First-principles data

compound	space group	case	functional	remark	result
Ta	Im-3m	free-standing 1.82 nm thick (100) film, 11 atomic layers, 300 K, current along [001]	r²SCAN	not checked against measurements	ballistic conductance per width 28.5 G₀/nm; ballistic conductance per cross-sectional area 1.21 ×10¹⁵ S/m²; ratio to the bulk's ballistic conductance per area 0.690; ratio to the bulk's conductivity (at the same constant relaxation time) 0.568
Au (gold)	Fm-3m, No. 225	free-standing (100) nanofilm (thickness 1.24 nm), 6 atomic layers, 300 K, current along [011]	PBEsol + non-self-consistent spin-orbit coupling on rescaled r²SCAN geometries	not checked against measurements	ballistic conductance per width 13.4 G₀/nm; ballistic conductance per cross-sectional area 0.847 ×10¹⁵ S/m²; ratio to the bulk's ballistic conductance per area 0.924; ratio to the bulk's conductivity (at the same constant relaxation time) 0.834
CoSi (cobalt monosilicide)	P213, No. 198	free-standing (100) nanofilm (thickness 1.1 nm), 20 atomic layers, both faces Co/Si-terminated and cut 0.87 Å above the next Co/Si layer, with 5.2 H atoms/nm² adsorbed in an ordered layer on the top face, 300 K, current along the less conductive in-plane <100> axis	r²SCAN	not checked against measurements; magnetic here, unlike the bulk, perhaps spuriously; functionals differ widely on its moments	ballistic conductance per width (Fermi level shifted by -0.2 eV) 3.02 G₀/nm; ballistic conductance per width (Fermi level shifted by -0.1 eV) 2.12 G₀/nm; ballistic conductance per width (Fermi level shifted by +0.1 eV) 2.41 G₀/nm; ballistic conductance per width (Fermi level shifted by +0.2 eV) 2.88 G₀/nm
Os	P63/mmc	free-standing 0.43 nm thick (0001) film, 2 atomic layers, 300 K, current along [1-100]	PBEsol + non-self-consistent spin-orbit coupling on rescaled r²SCAN geometries	not checked against measurements	ballistic conductance per width (Fermi level shifted by -0.2 eV) 7.53 G₀/nm; ballistic conductance per width (Fermi level shifted by -0.1 eV) 7.98 G₀/nm; ballistic conductance per width (Fermi level shifted by +0.1 eV) 9.58 G₀/nm; ballistic conductance per width (Fermi level shifted by +0.2 eV) 10.4 G₀/nm
Ir	Fm-3m	free-standing 1.35 nm thick (100) film, 7 atomic layers, 300 K, current along [011]	r²SCAN	not checked against measurements	ballistic conductance per width (Fermi level shifted by -0.2 eV) 30.6 G₀/nm; ballistic conductance per width (Fermi level shifted by -0.1 eV) 30.1 G₀/nm; ballistic conductance per width (Fermi level shifted by +0.1 eV) 29.9 G₀/nm; ballistic conductance per width (Fermi level shifted by +0.2 eV) 30.6 G₀/nm
Cu (copper)	Fm-3m, No. 225	free-standing (111) nanofilm (thickness 3.1 nm), 15 atomic layers, with 9 H atoms/nm² adsorbed in an ordered layer on the top face, 300 K, current along [10-1]	r²SCAN	not checked against measurements	ballistic conductance per width (Fermi level shifted by -0.2 eV) 32.5 G₀/nm; ballistic conductance per width (Fermi level shifted by -0.1 eV) 32.5 G₀/nm; ballistic conductance per width (Fermi level shifted by +0.1 eV) 32.1 G₀/nm; ballistic conductance per width (Fermi level shifted by +0.2 eV) 32.0 G₀/nm
Al3Sc (scandium trialuminide)	Pm-3m, No. 221	free-standing (111) nanofilm (thickness 1.18 nm), 5 atomic layers, with 3.5 Cl atoms/nm² adsorbed in an ordered layer on the top face, 300 K, current along [1-21]	PBEsol on rescaled r²SCAN geometries	not checked against measurements	ballistic conductance per width 4.30 G₀/nm; ballistic conductance per cross-sectional area 0.283 ×10¹⁵ S/m²; ratio to the bulk's ballistic conductance per area 0.500; ratio to the bulk's conductivity (at the same constant relaxation time) 0.184; ratio to the clean film's ballistic conductance (along the same crystal direction) 0.811
NiAl (nickel monoaluminide)	Pm-3m, No. 221	free-standing (100) nanofilm (thickness 0.72 nm), 5 atomic layers, both faces Al-terminated, with 6.1 F atoms/nm² adsorbed in an ordered layer on the top face, 300 K, current along [010]	RPBE on rescaled r²SCAN geometries	not checked against measurements	ballistic conductance per width 7.59 G₀/nm; ballistic conductance per cross-sectional area 0.806 ×10¹⁵ S/m²; ratio to the bulk's ballistic conductance per area 0.835; ratio to the bulk's conductivity (at the same constant relaxation time) 0.860
NiSi (nickel monosilicide)	Pnma, No. 62	free-standing (010) nanofilm (thickness 0.67 nm), 4 atomic layers, with 3.5 F atoms/nm² adsorbed in an ordered layer on the top face, 300 K, current along [001]	r²SCAN	not checked against measurements	ballistic conductance per width (Fermi level shifted by -0.2 eV) 2.99 G₀/nm; ballistic conductance per width (Fermi level shifted by -0.1 eV) 2.80 G₀/nm; ballistic conductance per width (Fermi level shifted by +0.1 eV) 3.17 G₀/nm; ballistic conductance per width (Fermi level shifted by +0.2 eV) 3.74 G₀/nm
TiSi2 (titanium disilicide)	Fddd, No. 70	free-standing (111) nanofilm (thickness 0.5 nm), with a the shortest axis and c the longest, 8 atomic layers, both faces Si-terminated and cut 0.28 Å above the next Si layer, 300 K, current along [1-10]	PBEsol on rescaled r²SCAN geometries	not checked against measurements; partly reconstructed from the ideal cut	ballistic conductance per width 2.23 G₀/nm; ballistic conductance per cross-sectional area 0.350 ×10¹⁵ S/m²; ratio to the bulk's ballistic conductance per area 0.561; ratio to the bulk's conductivity (at the same constant relaxation time) 0.263
MoP (molybdenum phosphide)	P-6m2, No. 187	free-standing (10-10) nanofilm (thickness 1.12 nm), 8 atomic layers, unlike faces with the top one P-terminated, with 9.7 N atoms/nm² adsorbed in an ordered layer on the top face, 300 K, current along [1-210]	PBEsol on rescaled r²SCAN geometries	not checked against measurements	ballistic conductance per width 8.34 G₀/nm; ballistic conductance per cross-sectional area 0.580 ×10¹⁵ S/m²; ratio to the bulk's ballistic conductance per area 0.924; ratio to the bulk's conductivity (at the same constant relaxation time) 0.739; ratio to the clean film's ballistic conductance (along the same crystal direction) 1.03
CoSi2	Fm-3m	free-standing 0.75 nm thick (110) film, 4 atomic layers, with 5 F atoms/nm² adsorbed in an ordered layer on the top face, 300 K, current along [001]	r²SCAN	not checked against measurements	ballistic conductance per width 3.13 G₀/nm; ballistic conductance per cross-sectional area 0.322 ×10¹⁵ S/m²; ratio to the bulk's ballistic conductance per area 0.407; ratio to the bulk's conductivity (at the same constant relaxation time) 0.132; ratio to the clean film's ballistic conductance (along the same crystal direction) 0.489
Ru (ruthenium metal)	P63/mmc, No. 194	free-standing (10-10) nanofilm (thickness 1.41 nm), 12 atomic layers, both faces Ru-terminated and cut 0.78 Å above the next layer, 300 K, current along [0001]	PBEsol on rescaled r²SCAN geometries	not checked against measurements; functionals differ widely on its moments	ballistic conductance per width (Fermi level shifted by -0.2 eV) 18.5 G₀/nm; ballistic conductance per width (Fermi level shifted by -0.1 eV) 19.9 G₀/nm; ballistic conductance per width (Fermi level shifted by +0.1 eV) 21.0 G₀/nm; ballistic conductance per width (Fermi level shifted by +0.2 eV) 22.3 G₀/nm
Rh (metallic rhodium)	Fm-3m, No. 225	free-standing (111) nanofilm (thickness 0.66 nm), 3 atomic layers, with 8 H atoms/nm² adsorbed in an ordered layer on the top face, 300 K, current along [1-21]	PBEsol on rescaled r²SCAN geometries	not checked against measurements; functionals differ widely on its moments	ballistic conductance per width (Fermi level shifted by -0.2 eV) 17.0 G₀/nm; ballistic conductance per width (Fermi level shifted by -0.1 eV) 16.4 G₀/nm; ballistic conductance per width (Fermi level shifted by +0.1 eV) 15.6 G₀/nm; ballistic conductance per width (Fermi level shifted by +0.2 eV) 15.9 G₀/nm
Al	Fm-3m	free-standing 0.92 nm thick (111) film, 4 atomic layers, 300 K, current along [10-1]	PBEsol on rescaled r²SCAN geometries	not checked against measurements	ballistic conductance per width 16.2 G₀/nm; ballistic conductance per cross-sectional area 1.35 ×10¹⁵ S/m²; ratio to the bulk's ballistic conductance per area 0.929; ratio to the bulk's conductivity (at the same constant relaxation time) 0.758
Pt (platinum)	Fm-3m, No. 225	free-standing (110) nanofilm (thickness 1.8 nm), 13 atomic layers, 300 K, current along [1-10]	PBEsol	not checked against measurements	ballistic conductance per width 43.9 G₀/nm; ballistic conductance per cross-sectional area 1.89 ×10¹⁵ S/m²; ratio to the bulk's ballistic conductance per area 0.884; ratio to the bulk's conductivity (at the same constant relaxation time) 0.746